Computed values

1. BeP2 (P21/c), at 10 gigapascals: HSE06 hybrid DFT longest Be bond length in the first coordination shell 2.139 Å, (V − V_0)/V_0 -9.015 %
2. BeAs2 (C2/c), at 8 gigapascals: HSE06 hybrid DFT longest Be bond length in the first coordination shell 2.190 Å, (V − V_0)/V_0 -8.180 %
3. Cd5Be3S7Te (Cm), -3% uniaxial strain parallel to [010]: HSE06 hybrid DFT longest Be bond length in the first coordination shell 2.390 Å, avg. transverse strain ε_T 0.833 %
4. BeZnSe2 (Cm), +0.8% uniaxial strain parallel to [010]: HSE06 hybrid DFT longest Be bond length in the first coordination shell 2.288 Å, avg. transverse strain ε_T -0.192 %